r2SCAN+rVV10 run on pristine GaAs (110) facet, surface Ga atom (bonded to 2 As, and to 2 F of the adsorbate; 0.5 Å below the adsorbate-free surface's top heavy atom) beside reacted ClF3 (split into Cl (on As), F (on As) and 2 × F (on Ga)), coverage 0.74 per nm² (remark: other products may be lower) finished: shortest bond length Ga-As = 2.41 Å, longest bond length Ga-As = 2.43 Å, shortest bond length Ga-F (to the adsorbate) = 1.79 Å, longest bond length Ga-F (to the adsorbate) = 2.01 Å